Calculated properties

ωB97X-D3(BJ) gives gaseous SnCl3(hfac)⁻ (doublet, anion of: trichloro(hexafluoroacetylacetonato)tin) a Hirshfeld atomic charge of Sn of 0.61 e, a lowest Cl Hirshfeld atomic charge of -0.28 e, a maximum Hirshfeld partial charge among the Cl atoms of -0.23 e, a Hirshfeld partial charge on the hexafluoroacetylacetonate ligand of -0.86 e, a spin population (Hirshfeld) of the tin atom of 0.02 and a Hirshfeld atomic spin population of each Cl of 0.00.